Q: What does r²SCAN give for Sn2Pd2Nd (#129)?
A: The width of the hyperbolic range of photon energy is 0.00 eV, the chroma C* is 10, the lightness L* is 74, the redness a* is 3, the yellowness b* is 10 and the least plasma energy over polarisations is 4.58 eV.

Q: What does r²SCAN give for Sn2Zr6O (#128)?
A: The width of the hyperbolic range of photon energy is 0.00 eV, the chroma C* is 3, the lightness L* is 75.4, the redness a* is 2, the yellowness b* is 2 and the least plasma energy over polarisations is 2.20 eV.